Calculated properties

formula; symmetry; system; functional; result
cesium cadmium tin telluride (Cs2Cd2SnTe4); C2/m, No. 12; -; r2SCAN+SOC; volume 38.9 Å^3/atom
Zr2SSe2Te; Cm; -0.5% uniaxial strain along [010]; rev-vdW-DF2; "density of states N(E) averaged over approximately E_F ± 0.2 eV 0.129 states/eV per atom; strain energy 0.229 meV/atom; σ_uniaxial (tensile > 0) -0.433 GPa"